First-principles data

Crystal  Symmetry  Case  lab value  Theory  Remark  Result
ZrMoN$_{2}$  P$\bar{3}$m1  -  -  DFT-PBE  doubtful  density of states within about 0.2 eV of the Fermi level 0.334 states/eV per atom
bcc V  -  -  shear modulus 47.1 GPa, Young's modulus 127 GPa, C11 228.7 GPa (bcc, 298 K), C12 119 GPa (bcc)  DFT-PBEsol  -  density of states within about 0.2 eV of the Fermi level 1.711 states/eV per atom; mean Fermi velocity 4.100 10⁵ m/s; shear modulus (Hill average) 35.12 GPa; Young's modulus (Hill average) 99.48 GPa; elastic constant C11 294.9 GPa; elastic constant C12 149.3 GPa
TaNb3VN5  Cm  -3.6% biaxial strain in the (001) plane  -  DFT (r2SCAN)  -  density of states within about 0.2 eV of the Fermi level 0.104 states/eV per atom; energy relative to the unstrained cell 66.33 meV/atom; mean in-plane stress, positive in tension -29.69 GPa
Ru2B3  P63/mmc  +2% biaxial strain in the (10-10) plane, other dimensions held  -  DFT (r2SCAN)  -  density of states within about 0.2 eV of the Fermi level 0.212 states/eV per atom; energy relative to the unstrained cell 18.30 meV/atom; mean in-plane stress, positive in tension 15.01 GPa
Li  Im$\bar{3}$m  -  shear modulus 4.3 GPa (bcc), Young's modulus 11.7 GPa (bcc), C11 13.5 GPa (bcc, 298 K), C12 11.44 GPa (bcc, single crystal, 298 K)  DFT-PBE  -  density of states within about 0.2 eV of the Fermi level 0.480 states/eV per atom; mean Fermi velocity 8.373 10⁵ m/s; shear modulus (Hill average) 4.33 GPa; Young's modulus (Hill average) 11.79 GPa; elastic constant C11 15.23 GPa; elastic constant C12 13.66 GPa
MgAg$_{2}$In  Fm$\bar{3}$m  -  -  DFT-PBEsol  -  density of states within about 0.2 eV of the Fermi level 0.205 states/eV per atom; mean Fermi velocity 14.12 10⁵ m/s
V$_{6}$AlAs  Pm$\bar{3}$  -  -  DFT (LDA)  -  density of states within about 0.2 eV of the Fermi level 1.504 states/eV per atom
ZrWN$_{2}$  P4/mmm  -  -  DFT (LDA)  -  density of states within about 0.2 eV of the Fermi level 0.507 states/eV per atom; mean Fermi velocity 6.235 10⁵ m/s
Ba2Cu3As2O2  I4/mmm  -  -  DFT (r2SCAN)  doubtful  density of states within about 0.2 eV of the Fermi level 0.450 states/eV per atom
IrCoAgAl  F-43m  -  -  RPBE  -  density of states within about 0.2 eV of the Fermi level 1.167 states/eV per atom; mean Fermi velocity 2.548 10⁵ m/s; spin polarisation near the Fermi level -69.98 %; largest spin moment on one atom 1.449 μB
ZrTaF$_{6}$  Fm$\bar{3}$m  -  -  PW91  -  density of states within about 0.2 eV of the Fermi level 0.844 states/eV per atom
La$_{2}$RuGaO$_{6}$  P4/mmm  at a pressure of 3 GPa  -  DFT-PBEsol  -  density of states within about 0.2 eV of the Fermi level 0.344 states/eV per atom; spin polarisation near the Fermi level -10.43 %; largest spin moment on one atom 0.265 μB
TaMoSeTe$_{3}$  -  nanosheet  -  DFT (r2SCAN)  -  density of states within about 0.2 eV of the Fermi level 0.627 states/eV per atom
Mn$_{2}$PtNi$_{5}$  Cmmm  -  -  DFT-PBE  -  density of states within about 0.2 eV of the Fermi level 0.992 states/eV per atom; spin polarisation near the Fermi level 11.78 %; largest spin moment on one atom 3.126 μB
Au  I4/mmm  -  -  DFT (r2SCAN)  -  density of states within about 0.2 eV of the Fermi level 0.272 states/eV per atom; mean Fermi velocity 14.48 10⁵ m/s
ZrS$_{2}$  Fm$\bar{3}$m  -  -  DFT-PBE  doubtful  density of states within about 0.2 eV of the Fermi level 0.146 states/eV per atom
Mo2Co  Fm-3m  at 10 GPa  -  DFT (r2SCAN)  -  density of states within about 0.2 eV of the Fermi level 1.206 states/eV per atom; mean Fermi velocity 3.490 10⁵ m/s
LiPtF$_{6}$  R$\bar{3}$  (0001)-plane biaxial strain: +1.5%, cell clamped out of plane  -  DFT-PBE  -  density of states within about 0.2 eV of the Fermi level 0.996 states/eV per atom; energy relative to the unstrained cell 1.047 meV/atom; mean in-plane stress, positive in tension 0.596 GPa
Pb2HfNbO6  P4/mmm  -  -  SCAN  -  density of states within about 0.2 eV of the Fermi level 0.378 states/eV per atom
Gd$_{2}$AuAs$_{4}$  P$\bar{4}$m2  -  -  DFT-PBEsol  -  density of states within about 0.2 eV of the Fermi level 0.481 states/eV per atom; spin polarisation near the Fermi level -8.75 %; largest spin moment on one atom 6.770 μB
Mg$_{2}$CuZnO$_{4}$  Amm2  -  -  DFT (LDA)  -  density of states within about 0.2 eV of the Fermi level 0.487 states/eV per atom; spin polarisation near the Fermi level -85.21 %; largest spin moment on one atom 0.580 μB
RuAl2Co  Fm-3m  at 10 GPa  -  AM05  -  density of states within about 0.2 eV of the Fermi level 0.497 states/eV per atom; mean Fermi velocity 4.794 10⁵ m/s
SbVP$_{2}$I$_{2}$  P$\bar{6}$m2  -  -  PBE+D3(BJ)  -  density of states within about 0.2 eV of the Fermi level 0.569 states/eV per atom
NiPd$_{2}$Zn  P4/mmm  -  -  AM05  -  density of states within about 0.2 eV of the Fermi level 0.803 states/eV per atom; mean Fermi velocity 2.745 10⁵ m/s; spin polarisation near the Fermi level -20.57 %